Formula; Case; Theory; Result
intermediate 2 for water attack cleaving the Si–O bond of SiF3–OSiH3, a cluster model of SiO2, in aqueous solution; "no further explicit waters, etchant at 1 mol/L, associative path; at this point: adduct"; ωB97M-V/SMD//B3LYP-D4; "Si-O Wiberg bond order (bond to the leaving group) 0.34; partial charge on the central Si from IAO population analysis 2.06 e; partial charge on the leaving oxygen from intrinsic atomic orbital analysis -0.81 e"
first transition state in the aqueous cleavage of the Si-O bond of Si(OH)3-OH by OH⁻; "6 further explicit waters, etchant at 1 mol/L, associative path; at this point: Si-O forms and H transfer"; ωB97M-V/SMD//B3LYP-D4; "Si-O Wiberg bond order (bond to the leaving group) 0.73; partial charge on the central Si from IAO population analysis 1.89 e; partial charge on the leaving oxygen from intrinsic atomic orbital analysis -0.92 e; WBI(Si–O, forming) 0.22"
first intermediate in the aqueous cleavage of the Si-O bond of Si(NH2)2(OH)-OSiH3 (a cluster model of silicon oxynitride) by water (helped by NH3); "3 further explicit waters, etchant at 1 mol/L, associative path; at this point: adduct"; ωB97M-V/SMD//B3LYP-D4; "Si-O Wiberg bond order (bond to the leaving group) 0.56; partial charge on the central Si from IAO population analysis 1.78 e; partial charge on the leaving oxygen from intrinsic atomic orbital analysis -1.04 e"
second TS of F⁻-induced Si–O bond scission in aqueous Si(OH)2F-OSiH3 (a molecular model of SiO2); "6 further explicit waters, etchant at 1 mol/L, associative path; at this point: Si-O breaks"; ωB97M-V/SMD//B3LYP-D4; "Si-O Wiberg bond order (bond to the leaving group) 0.13; partial charge on the central Si from IAO population analysis 2.01 e; partial charge on the leaving oxygen from intrinsic atomic orbital analysis -1.04 e"
second transition state (TS2) in the mechanism by which H3PO4 cleaves the Si–O bond of Si(OH)F2-OSiH3 (a cluster representing SiO2) in water; "6 further explicit waters, etchant at 1 mol/L, associative path; at this point: H transfer"; ωB97M-V/SMD//B3LYP-D4; "Si-O Wiberg bond order (bond to the leaving group) 0.43; partial charge on the central Si from IAO population analysis 1.98 e; partial charge on the leaving oxygen from intrinsic atomic orbital analysis -0.90 e"
the intermediate in the aqueous cleavage of the Si-O bond of Si(OH)2-O in the ring Si(OH)2O(SiH2O) (a cluster model of strained SiO2) by H3PO4; "3 further explicit waters, etchant at 1 mol/L, associative path; at this point: adduct"; ωB97M-V/SMD//B3LYP-D4; "Si-O Wiberg bond order (bond to the leaving group) 0.51; partial charge on the central Si from IAO population analysis 1.87 e; partial charge on the leaving oxygen from intrinsic atomic orbital analysis -1.08 e"
third TS in the Si-O bond-breaking reaction between HF2⁻(aq) and the SiO2 model cluster SiF3-OSiH3; "no further explicit waters, etchant at 1 mol/L, associative path; at this point: Si-O breaks"; ωB97M-V/SMD//B3LYP-D4; "Si-O Wiberg bond order (bond to the leaving group) 0.03; partial charge on the central Si from IAO population analysis 2.09 e; partial charge on the leaving oxygen from intrinsic atomic orbital analysis -0.90 e"
first intermediate species in the mechanism by which HF2⁻ splits the Si–O linkage of Si(OH)2F–OSiH3 (a molecular cluster model of SiO2) in water; "4 further explicit waters, etchant at 1 mol/L, associative path; at this point: adduct"; ωB97M-V/SMD//B3LYP-D4; "Si-O Wiberg bond order (bond to the leaving group) 0.64; partial charge on the central Si from IAO population analysis 1.95 e; partial charge on the leaving oxygen from intrinsic atomic orbital analysis -1.01 e"
third transition state in the aqueous cleavage of the Si-O bond of SiF3-OAl(OH)2(H2O) (a cluster model of a silicate of Al) by water (helped by H3PO4); "3 further explicit waters, etchant at 1 mol/L, associative path; at this point: H transfer"; ωB97M-V/SMD//B3LYP-D4; "Si-O Wiberg bond order (bond to the leaving group) 0.47; partial charge on the central Si from IAO population analysis 1.94 e; partial charge on the leaving oxygen from intrinsic atomic orbital analysis -0.86 e"
second transition state in the aqueous cleavage of the Si-O bond of Si(OH)-O at a corner of the cage Si4O6, whose other corners bear H (a cluster model of SiO2) by water (helped by H3PO4); "3 further explicit waters, etchant at 1 mol/L, associative path; at this point: Si-O breaks and 2 H transfers"; ωB97M-V/SMD//B3LYP-D4; "Si-O Wiberg bond order (bond to the leaving group) 0.36; partial charge on the central Si from IAO population analysis 1.88 e; partial charge on the leaving oxygen from intrinsic atomic orbital analysis -0.91 e"
second intermediate in the aqueous cleavage of the Si-O bond of SiF3-OSiH3 (a cluster model of SiO2) by water (helped by acetic acid); "3 further explicit waters, etchant at 1 mol/L, associative path; at this point: adduct"; ωB97M-V/SMD//B3LYP-D4; "Si-O Wiberg bond order (bond to the leaving group) 0.55; partial charge on the central Si from IAO population analysis 1.96 e; partial charge on the leaving oxygen from intrinsic atomic orbital analysis -1.01 e"
second intermediate in the aqueous cleavage of the Si-O bond of Si(OH)3-OSi(OSiH3)3 (a cluster model of SiO2) by HF with H3O⁺; "3 further explicit waters, etchant at 1 mol/L, its parts already together, associative path; at this point: adduct"; ωB97M-V/SMD//B3LYP-D4; "Si-O Wiberg bond order (bond to the leaving group) 0.38; partial charge on the central Si from IAO population analysis 1.93 e; partial charge on the leaving oxygen from intrinsic atomic orbital analysis -0.86 e; Si-F WBO (newly formed bond) 0.53"